{"formula": "freestanding HfO2 membrane with (-111) faces and 8 cation layers, derived from the monoclinic P21/c polymorph", "case": "adsorbate density 4 H2O/44 Å² on each face", "xc": "r2SCAN+rVV10", "remark": "not checked against measurements", "in-plane surface stress τ in the direction of the 6.69 Å cell vector (positive in tension) [N/m]": 1.21, "in-plane surface stress normal to the 6.69 Å lattice vector (positive = tensile) [N/m]": 1.71, "magnitude of the surface shear stress along the 6.69 Å cell edge [N/m]": 0.11}